{"formula": "V_O–2H complex near the interface of a-SiO2 on a-InGaZnO4", "case": "a-InGaZnO4 side of interface 2, d = 2.2 Å", "xc": "r²SCAN", "remark": "one site in one model; the defect moves or rebonds away from this site; an unsure charge correction; a lower structure may be missing; the passivant doesn't stay bonded at the defect; a nearby site is lower; a lower state of another sort isn't counted; includes a wider rearrangement of the stack; not checked against measurements", "binding energy (positive if bound) relative to 2 separate atoms of interstitial H 6.0 Å into the amorphous InGaZnO4 (Fermi level at the VBM of amorphous InGaZnO4) [eV]": 0.00, "binding energy (positive if bound) relative to 2 separate atoms of interstitial H 6.0 Å into the amorphous InGaZnO4 (Fermi level at mid-gap of amorphous InGaZnO4) [eV]": 0.00, "binding energy (positive if bound) relative to 2 separate atoms of interstitial H 6.0 Å into the amorphous InGaZnO4 (Fermi level at the CBM of amorphous InGaZnO4) [eV]": 0.00}